1. In5AlP4As2 in P3m1, +1.6% biaxial strain in the (0001) plane: GFN1-xTB (tight binding) (remark: without LO-TO splitting) highest Γ-point phonon frequency 401 1/cm
2. Ba₂HFI₂ in P4̄m2: r2SCAN (remark: without LO-TO splitting) highest Γ-point phonon frequency 777 1/cm
3. InSnF₅ in Immm, (001) biaxial strain, ε = -1.5%: r2SCAN+SOC V/N 20.0 A^3/atom
4. CaRu₂SiGe in I4mm, same cell size and shape as CaCo₂SiGe: PBEsol near-Fermi-level density of states (DOS, window half-width ≈ 0.2 eV) 0.661 states/eV per atom, directionally averaged bare plasma frequency 4.671 eV, ω_p (basal plane) 4.955 eV, unscreened plasma frequency along c 4.045 eV, orientationally averaged ρλ figure of merit 10.06 10⁻¹⁶ Ω m², resistivity–mean free path product in the basal plane 9.094 10⁻¹⁶ Ω m²
5. Mg₃Zn₃S₄Te₂ in P3m1: LDA (remark: doubtful: the cell isn't fully relaxed) V/N 23.4 A^3/atom
6. HfTiSe₄ in Pmn2₁, same cell size and shape as HfTiS₄: r2SCAN mean nearest-neighbour distance 2.450 Å
7. RbLiHgTe in F4̄3m: AM05 V/N 30.6 A^3/atom
8. CdMg₄S₂Se₃ in R3m: MACE-MPA-0+D3(BJ) (machine-learned potential) lowest q = 0 optical phonon frequency ν_opt (minus sign if imaginary) 29.82 1/cm